First-principles data

AgH₄GaO₄ [P2/m] by PBE+D3(BJ) → minimum first-shell distance around O 0.972 Å, d_max from O to its first coordination shell 0.978 Å
γ-tungsten trioxide by GGA-PBE → minimum first-shell distance around O 1.787 Å, d_max from O to its first coordination shell 1.965 Å
Hg₂SO₄ (mercurous sulfate) [P2/c] by r²SCAN+D3(BJ) → minimum first-shell distance around O 1.457 Å, d_max from O to its first coordination shell 1.508 Å
double perovskite TiLa₂MgO₆ by GGA-PBE → minimum first-shell distance around O 1.973 Å, d_max from O to its first coordination shell 2.105 Å
SnWO5 [Pm], at 10 GPa by GGA-PBE (remark: doubtful) → minimum first-shell distance around O 1.791 Å
YLa₅O₉ [Cm] by GGA-PBEsol → minimum first-shell distance around O 2.220 Å, d_max from O to its first coordination shell 3.176 Å